DFT results

Formula	Space group	Functional	Remark	E<sub>form</sub> [eV/atom]
orthorhombic MnGe<sub>2</sub>SeTe<sub>2</sub>	Immm, No. 71	DFT (r2SCAN)	not the ground state	-0.22